Computed values

compound & space group & system & theory & remark & ΔE$_f$ [eV] \\
\hline
MgPt$_6$Al & P4/mmm & neutral missing Pt atom (next to 4 Al and 8 Pt), 32-atom cell, from the pure elements & rev-vdW-DF2 & doubtful: it includes the strain energy of another functional's geometry & 1.45 \\